optB86b-vdW predicts that ordered Cs₀.₂₅Rb₀.₇₅BrF (No. 38) (remark: doubtful: it includes the strain energy of another functional's geometry) has a ΔE_mix vs. I4/mmm RbBrF and I4/mmm CsBrF of 6.287 meV atom⁻¹.